Computed values

Calculations on hexagonal Ba(OH)Cl (P6_3mc) with r2SCAN+rVV10 yield a ΔEf of -2.38 eV/atom. In the lab, BaCl2Ba(OH)2 (phase not stated) shows a formation enthalpy of -1824.4 kJ/mol, or -2.3636 eV/atom (298 K).